Calculated properties

- Sc<sub>15</sub>Zr<sub>21</sub>B<sub>4</sub>C<sub>36</sub> (P4mm): DFT-r2SCAN formation energy with respect to competing phases 17 meV per atom, cohesive energy 7.13 eV per atom, DOS at E<sub>F</sub> 0.17 per eV per atom
- BaHg3ZnTe5 (P212121): r²SCAN+rVV10 formation energy with respect to competing phases 38 meV per atom
- CuReO4 (P21/c): r²SCAN+U+rVV10 formation energy with respect to competing phases 31 meV per atom
- Cs2Cd2O3 (C2/m): DFT-r2SCAN formation energy with respect to competing phases 12 meV per atom
- Ru2Ir2Si3P (P21/c): DFT-r2SCAN formation energy with respect to competing phases 36 meV per atom, cohesive energy 6.19 eV per atom, DOS at E<sub>F</sub> 0.18 per eV per atom
- Zr<sub>2</sub>Nb<sub>2</sub>C<sub>3</sub>As (P6<sub>3</sub>/mmc): DFT-r2SCAN formation energy with respect to competing phases 74 meV per atom, cohesive energy 7.09 eV per atom, DOS at E<sub>F</sub> 0.47 per eV per atom
- Na<sub>14</sub>Cd<sub>3</sub>Sb<sub>4</sub>O<sub>20</sub> (P1): DFT-r2SCAN formation energy with respect to competing phases 14 meV per atom, cohesive energy 3.79 eV per atom
- CsSe<sub>3</sub>S<sub>3</sub> (P-1): r²SCAN+rVV10 formation energy with respect to competing phases 35 meV per atom
- KNa<sub>2</sub>LaPd<sub>6</sub>B<sub>2</sub> (P6/mmm): DFT-r2SCAN formation energy with respect to competing phases 39 meV per atom, DOS at E<sub>F</sub> 0.36 per eV per atom
- Ba<sub>4</sub>N<sub>2</sub>I (R-3m): r²SCAN+rVV10 formation energy with respect to competing phases 8 meV per atom
- CsSeS (P-1): r²SCAN+rVV10 formation energy with respect to competing phases 41 meV per atom
- InGa<sub>2</sub>Te<sub>3</sub> (C2/m): r²SCAN+rVV10 formation energy with respect to competing phases 33 meV per atom